Q: What does DFT (r2SCAN) give for NbVReMoB4 (Amm2) (2/2 superlattice)?
A: The volume per atom is 10.1 Å³ per atom.

Q: What does hybrid DFT (HSE06) give for RbScSeS (Pc) (2/2 superlattice)?
A: The volume per atom is 26.0 Å³ per atom.

Task: estimate the HSE12s result for Sc4AuCuAgCd (R3m) (1/1 superlattice).
Answer: volume per atom 20.0 Å³ per atom

Q: What does DFT (PBEsol) give for ZrIr2Si (Cmcm)?
A: The volume per atom is 15.3 Å³ per atom.

Q: What does DFT (PBEsol) give for ordered Ti2Al0.5Ga0.5O (P-6m2) (1/1 superlattice)?
A: The volume per atom is 12.6 Å³ per atom.

Task: estimate the PET-MAD-S 1.6 (machine-learned potential) result for PbSnTe2 (R3m).
Answer: volume per atom 35.6 Å³ per atom

Task: estimate the DFT (r2SCAN) result for ScAgCuIn (F-43m).
Answer: volume per atom 17.7 Å³ per atom

Task: estimate the SevenNet-l3i5 (machine-learned potential) result for Ta2Pd (I4/mcm).
Answer: volume per atom 17.8 Å³ per atom

Task: estimate the PET-OMat-S (machine-learned potential) result for VNiGe (P-6m2).
Answer: volume per atom 13.0 Å³ per atom

Q: What does PET-MAD-S 1.6 (machine-learned potential) give for ordered HfTa0.5Nb0.5Si (Pma2) (2/2 superlattice)?
A: The volume per atom is 17.2 Å³ per atom.

Q: What does DFT (PBEsol) give for ordered Ba0.5Sr0.5Sb2 (Pm) (1/1 superlattice)?
A: The volume per atom is 32.2 Å³ per atom.

Q: What does SevenNet-l3i5 (machine-learned potential) give for La2TeSO2 (Aem2) (2 + 2 superlattice)?
A: The volume per atom is 22.0 Å³ per atom.